| Formula | Case | Functional | Remark | q_IAO(Si) in the ground state [e] |
|---|---|---|---|---|
| SiO2 on Si(001) (model 3) | Si atom (bonded to 3 Si at 2.35 to 2.50 Å; 2.1 Å from the defect's centre; 3.7 Å into the Si from the interface) at a Si vacancy (charge 0; 4.8 Å into the Si from the interface) in a stack | HSE | one small model of the interface | 0.00 |